Simulation summary

[G0W0@ωB97X-D3(BJ)//ωB97X-D3(BJ)] gaseous Sn(iPr)(NMe2), name: (dimethylamido)(isopropyl)tin (remark: not checked against measurements): binding energy of occupied level 8 (counted from the highest, with levels of like energy grouped) = 13.6 eV, binding energy of occupied level 9 (counted from the highest, with levels of like energy grouped) = 13.9 eV, binding energy of occupied level 10 (counted from the highest, with levels of like energy grouped) = 14.7 eV, binding energy of occupied level 11 (counted from the highest, with levels of like energy grouped) = 15.0 eV, binding energy of occupied level 12 (counted from the highest, with levels of like energy grouped) = 15.3 eV, binding energy of occupied level 13 (counted from the highest, with levels of like energy grouped) = 15.4 eV
[HSE] B4 zinc monoxide, oxygen–zinc divacancy (V_O–V_Zn), net spin 1 μB at charge +1 and 0 μB at charge 0 (remark: such values missed their lab check): relaxation energy (charge +1, from the geometry of charge 0) = 0.54 eV, Huang Rhys factor (charge +1, from the geometry of charge 0) = 17, effective phonon energy (charge +1, along the +1/0 configuration coordinate) = 23 meV, relaxation energy (charge 0, from the geometry of charge +1) = 0.87 eV, Huang Rhys factor (charge 0, from the geometry of charge +1) = 25, effective phonon energy (charge 0, along the +1/0 configuration coordinate) = 29 meV
[r2SCAN with a full core hole] amorphous In-Ga-Zn-O (In:Ga:Zn = 1:1:2), O atom (of a hydroxyl; neighbours Zn at 1.99 Å (which has 4 O), In at 2.27 Å (6 O), In at 2.36 Å (6 O); H at 0.967 Å; 0.97 Å from the defect) at interstitial H (charge +1; as a hydroxyl; nearest metals Zn at 2.4 Å, In at 2.6 Å, In at 2.7 Å, Zn at 2.9 Å and Zn at 3.0 Å), 1 eV broadening, energy scale calibrated to ZnO's measured peak (remark: not checked against measurements; a learned potential made the glass): peak cross-section of the O K-edge absorption (1st of 3 peaks) = 1.34 Mb, peak cross-section of the O K-edge absorption (2nd of 3 peaks) = 0.81 Mb, peak cross-section of the O K-edge absorption (3rd of 3 peaks) = 0.74 Mb
[DD-PBE0 on HSE06 geometries] monoclinic hafnium(IV) oxide (P21/c, #14), Al–Cu complex (Al_Hf–Cu_i), charge +1, spin 1/2, about C1 symmetry, nucleus: Hf with 7 O at 2.07 to 2.22 Å and 1 Cu at 2.69 Å, 2.69 Å from the atom with the most spin: net spin on the atom (in its Voronoi cell) = -0.005 electrons